{"compound": "amorphous In-Zn mixed oxide with a molar In-to-Zn ratio of 1:1", "system": "In atom (with a share of the trapped electrons; neighbours O at 2.18, 2.21, 2.24 and 2.34 Å; nearest metal Zn at 2.72 Å; 3.32 Å from the defect) at interstitial H (charge -1; as a hydroxyl; nearest metals Zn at 2.5 Å, Zn at 2.6 Å, Zn at 2.7 Å, In at 2.9 Å and Zn at 3.2 Å)", "method": "LAK ΔSCF on r2SCAN geometries", "remark": "not checked against measurements; a learned potential made the glass; it may ionize in a larger cell; metals trap two of the electrons, and in HSE06 such forms are almost never as stable as charge +1; without the cell's charged background, about 0.2 eV higher per unit of positive charge", "EB(In 3d) − ⟨EB(In 3d, defect-free film)⟩ [eV]": -0.53}
{"compound": "non-crystalline In2O3", "system": "In atom (with a share of the trapped electrons; neighbours O at 2.15, 2.15, 2.18, 2.21 and 2.45 Å; nearest metal In at 2.86 Å; 2.67 Å from the defect) at interstitial H (charge -1; as a hydroxyl; nearest metals In at 2.4 Å, In at 2.5 Å, In at 2.7 Å, In at 2.9 Å and In at 2.9 Å)", "method": "r2SCAN ΔSCF", "remark": "not checked against measurements; a learned potential made the glass; it may ionize in a larger cell; metals trap two of the electrons, and in HSE06 such forms are almost never as stable as charge +1; includes a lasting rearrangement of the glass; without the cell's charged background, about 0.2 eV higher per unit of positive charge", "EB(In 3d) − ⟨EB(In 3d, defect-free film)⟩ [eV]": -0.73}
{"compound": "amorphous In-Ga mixed oxide with a molar In-to-Ga ratio of 2:1", "system": "In atom (neighbours O at 2.02, 2.03, 2.10 and 2.10 Å; nearest metal Ga at 3.14 Å; 2.27 Å from the defect) at an O vacancy (charge +2; the missing O was bonded to 3 In and 1 Ga; nearest metals In at 2.3 Å, Ga at 2.4 Å, In at 2.5 Å, In at 3.2 Å and Ga at 3.5 Å)", "method": "HSE06 ΔSCF on r2SCAN geometries", "remark": "not checked against measurements; a learned potential made the glass; without the cell's charged background, about 0.2 eV higher per unit of positive charge", "EB(In 3d) − ⟨EB(In 3d, defect-free film)⟩ [eV]": 0.73}
{"compound": "amorphous In-Ga-Zn oxide (In:Ga:Zn = 10:1:1)", "system": "In atom (neighbours O at 2.09, 2.11, 2.19, 2.25, 2.26 and 2.37 Å; nearest metal Zn at 3.05 Å; 3.0 Å from the defect) at interstitial H (charge +1; as a hydroxyl; nearest metals Zn at 2.5 Å, In at 2.8 Å, In at 2.9 Å, In at 2.9 Å and In at 3.0 Å)", "method": "r2SCAN ΔSCF", "remark": "not checked against measurements; a learned potential made the glass; without the cell's charged background, about 0.2 eV higher per unit of positive charge", "EB(In 3d) − ⟨EB(In 3d, defect-free film)⟩ [eV]": -0.04}
{"compound": "In-Ga-Zn oxide (amorphous, 2:3:1 metal atomic ratio)", "system": "In atom (with a share of the trapped electrons; neighbours O at 2.09, 2.24 and 2.26 Å; nearest metal Zn at 2.54 Å; 1.81 Å from the defect) at an O vacancy (charge 0; the missing O was bonded to 2 In, 1 Ga and 1 Zn; nearest metals Zn at 1.4 Å, In at 1.8 Å, In at 2.3 Å, Ga at 2.7 Å and Ga at 3.8 Å)", "method": "HSE06 ΔSCF on r2SCAN geometries", "remark": "not checked against measurements; a learned potential made the glass", "EB(In 3d) − ⟨EB(In 3d, defect-free film)⟩ [eV]": -0.44}
{"compound": "amorphous In-Ga mixed oxide with a molar In-to-Ga ratio of 1:2", "system": "In atom (with a share of the trapped electrons; neighbours O at 2.12, 2.14, 2.14, 2.15 and 2.40 Å; nearest metal Ga at 2.68 Å; 2.22 Å from the defect) at an O vacancy (charge 0; the missing O was bonded to 1 In and 2 Ga; nearest metals Ga at 1.2 Å, In at 2.2 Å, Ga at 2.6 Å, Ga at 2.8 Å and Ga at 3.5 Å)", "method": "r2SCAN ΔSCF", "remark": "not checked against measurements; a learned potential made the glass", "EB(In 3d) − ⟨EB(In 3d, defect-free film)⟩ [eV]": -0.86}
{"compound": "amorphous In-Zn mixed oxide with a molar In-to-Zn ratio of 5:1", "system": "In atom (neighbours O at 2.15, 2.17, 2.19, 2.26 and 2.42 Å; H at 1.86 Å; nearest metal In at 3.28 Å; 1.86 Å from the defect) at interstitial H (charge -1; as H on metal; nearest metals In at 1.9 Å, In at 2.0 Å, Zn at 2.7 Å, In at 2.9 Å and In at 3.5 Å)", "method": "HSE06 ΔSCF on r2SCAN geometries", "remark": "not checked against measurements; a learned potential made the glass; usually not the lowest form at this charge; includes a lasting rearrangement of the glass; without the cell's charged background, about 0.2 eV higher per unit of positive charge", "EB(In 3d) − ⟨EB(In 3d, defect-free film)⟩ [eV]": -0.21}
{"compound": "In-Ga-Zn oxide (amorphous, 2:1:1 metal atomic ratio)", "system": "In atom (with a share of the trapped electrons; neighbours O at 2.13, 2.19, 2.20, 2.27 and 2.37 Å; nearest metal In at 2.87 Å; 1.84 Å from the defect) at an O vacancy with one H 2.6 Å away (charge -1; as H on metal; the missing O was bonded to 3 In; the metals nearest to the vacant site are In at 1.7 Å, In at 1.8 Å, In at 2.3 Å, In at 3.1 Å and Ga at 3.4 Å)", "method": "LAK ΔSCF on r2SCAN geometries", "remark": "not checked against measurements; a learned potential made the glass; it may ionize in a larger cell; metals trap two of the electrons, and in HSE06 such forms are almost never as stable as charge +1; without the cell's charged background, about 0.2 eV higher per unit of positive charge", "EB(In 3d) − ⟨EB(In 3d, defect-free film)⟩ [eV]": -0.70}
{"compound": "zinc-blende indium phosphide", "space_group": "F-43m", "system": "selenium replacing phosphorus complexed with beryllium replacing indium (SeP–BeIn), charge 0, atom: In with 3 P at 2.54 to 2.55 Å and 1 Se at 2.71 Å, 2.7 Å from the defect", "method": "HSE06 ΔSCF on r2SCAN geometries", "remark": "such values missed their lab check, which had only other elements; one k-point can split like atoms by about 0.3 eV", "In 3d core-level shift relative to the perfect crystal [eV]": 0.29}
{"compound": "amorphous In-Ga mixed oxide with a molar In-to-Ga ratio of 3:1", "system": "In atom (neighbours O at 2.12, 2.15, 2.21, 2.34, 2.48 and 2.61 Å; H at 1.87 Å; nearest metal In at 3.28 Å; 1.87 Å from the defect) at an O vacancy holding two H (charge 0; as two H on metals; the missing O was bonded to 3 In and 1 Ga; nearest metals In at 2.1 Å, Ga at 2.2 Å, In at 2.3 Å, In at 2.4 Å and In at 3.3 Å)", "method": "LAK ΔSCF on r2SCAN geometries", "remark": "not checked against measurements; a learned potential made the glass", "EB(In 3d) − ⟨EB(In 3d, defect-free film)⟩ [eV]": 0.01}
{"compound": "In-Ga-Zn oxide (amorphous, 3:1:1 metal atomic ratio)", "system": "In atom (neighbours O at 2.07, 2.07, 2.11, 2.19 and 2.22 Å; nearest metal Zn at 3.06 Å; 2.64 Å from the defect) at interstitial H (charge +1; as a hydroxyl; nearest metals In at 2.6 Å, Ga at 2.7 Å, In at 2.7 Å, In at 2.8 Å and In at 2.8 Å)", "method": "HSE06 ΔSCF on r2SCAN geometries", "remark": "not checked against measurements; a learned potential made the glass; without the cell's charged background, about 0.2 eV higher per unit of positive charge", "EB(In 3d) − ⟨EB(In 3d, defect-free film)⟩ [eV]": 0.13}
{"compound": "SiO2 on InGaZnO4 (both amorphous, model 2)", "system": "In atom (bonded to 4 O at 2.03 to 2.22 Å; 2.9 Å from the defect's centre; 5.7 Å into the amorphous InGaZnO4 from the other interface) at an O vacancy with added Cl (charge +1; 6.4 Å into the amorphous InGaZnO4 from the interface) in a stack", "method": "r2SCAN ΔSCF on HSE06 geometries", "remark": "atoms' shifts narrowly missed their lab check; one small model of the interface; includes a wider rearrangement of the stack", "ΔEB(In 3d) referenced to the average line position inside the a-InGaZnO4 layer without the defect [eV]": 0.27}
{"compound": "amorphous In-Ga-Zn oxide (In:Ga:Zn = 4:1:1)", "system": "In atom (with a share of the trapped electrons; neighbours O at 2.06, 2.18 and 2.20 Å; nearest metal In at 2.79 Å; 2.01 Å from the defect) at an O vacancy (charge 0; the missing O was bonded to 4 In; nearest metals In at 2.0 Å, In at 2.1 Å, In at 2.5 Å, In at 2.7 Å and Ga at 3.4 Å)", "method": "r2SCAN ΔSCF", "remark": "not checked against measurements; a learned potential made the glass", "EB(In 3d) − ⟨EB(In 3d, defect-free film)⟩ [eV]": -0.17}
{"compound": "In-Ga-Zn oxide (amorphous, 3:2:1 metal atomic ratio)", "system": "In atom (with a share of the trapped electrons; neighbours O at 2.08, 2.28, 2.34 and 2.40 Å; nearest metal Ga at 2.79 Å; 4.92 Å from the defect) at interstitial H (charge -1; as a hydroxyl; nearest metals Ga at 2.3 Å, Ga at 2.6 Å, Zn at 2.6 Å, Ga at 2.7 Å and In at 2.9 Å)", "method": "LAK ΔSCF on r2SCAN geometries", "remark": "not checked against measurements; a learned potential made the glass; it may ionize in a larger cell; metals trap two of the electrons, and in HSE06 such forms are almost never as stable as charge +1; without the cell's charged background, about 0.2 eV higher per unit of positive charge", "EB(In 3d) − ⟨EB(In 3d, defect-free film)⟩ [eV]": -0.42}
{"compound": "amorphous In-Zn mixed oxide with a molar In-to-Zn ratio of 1:2", "system": "In atom (with a share of the trapped electrons; neighbours O at 2.16, 2.21, 2.23 and 2.26 Å; nearest metal Zn at 2.63 Å; 2.59 Å from the defect) at interstitial H (charge -1; as a hydroxyl; nearest metals Zn at 2.4 Å, Zn at 2.4 Å, Zn at 2.4 Å, Zn at 2.4 Å and In at 2.5 Å)", "method": "LAK ΔSCF on r2SCAN geometries", "remark": "not checked against measurements; a learned potential made the glass; it may ionize in a larger cell; metals trap two of the electrons, and in HSE06 such forms are almost never as stable as charge +1; without the cell's charged background, about 0.2 eV higher per unit of positive charge", "EB(In 3d) − ⟨EB(In 3d, defect-free film)⟩ [eV]": -0.58}
{"compound": "amorphous In-Zn oxide (In:Zn = 2:1)", "system": "In atom (with a share of the trapped electrons; neighbours O at 2.11, 2.25, 2.31 and 2.43 Å; nearest metal In at 2.78 Å; 1.88 Å from the defect) at an O vacancy (charge 0; the missing O was bonded to 3 In; nearest metals In at 1.9 Å, In at 2.0 Å, In at 2.5 Å, Zn at 3.0 Å and Zn at 3.1 Å)", "method": "r2SCAN ΔSCF", "remark": "not checked against measurements; a learned potential made the glass", "EB(In 3d) − ⟨EB(In 3d, defect-free film)⟩ [eV]": 0.00}